| Formula | Symmetry | Functional | Remark | E_mix (ref. BaFI and BaFCl, both P4/nmm) [meV per atom] |
|---|---|---|---|---|
| Ba4Cl3F4I | I4mm | r2SCAN+D4 | doubtful: it includes the strain energy of another functional's geometry | 29.35 |
| Ba4ClF4I3 | I4mm | r2SCAN+D4 | doubtful: it includes the strain energy of another functional's geometry | 18.22 |